Simulation summary

r2SCAN gives a Re substitutional on C in orthorhombic Si$_{2}$CN$_{4}$ (Aea2) a d$_{NN}$(Re–N) at q = 0 of 1.74 Å, a Re displacement from the ideal lattice site, charge state 0 of 1.22 Å, a d$_{NN}$(Re–N) at q = -1 of 1.76 Å, a Re displacement from the ideal lattice site, charge state -1 of 1.18 Å, a d$_{NN}$(Re–N) at q = -2 of 1.76 Å and a Re displacement from the ideal lattice site, charge state -2 of 1.23 Å.